DFT results

| Crystal | Space group | Case | Functional | Remark | b(⁹¹Zr) (axial hf coupling, A∥ = a + 2b) [MHz] |
|---|---|---|---|---|---|
| monoclinic zirconia | P21/c | nearest-neighbor Ca_Zr–Cl_O pair, charge 0, spin 1/2, on the O site with 3 Zr at a mean 2.09 Å, about C1 symmetry, nucleus: Zr with 7 O at 2.05 to 2.25 Å, 4.5 Å from the atom with the most spin | HSE | this charge is never the stable one; the isotropic part lacks core polarization | -1.62 |
| HZO | Pc | nearest-neighbor Al_Zr–N_O pair, polar orthorhombic phase, Hf and Zr in alternate (001) planes, charge +3, spin 1/2, on the O site with 1 Hf and 2 Zr at a mean 2.11 Å, about C1 symmetry, nucleus: Zr with 7 O at 2.09 to 2.30 Å, 3.01 Å from the atom with the most spin | DD-PBE0 on HSE06 geometries | the isotropic part lacks core polarization | -1.09 |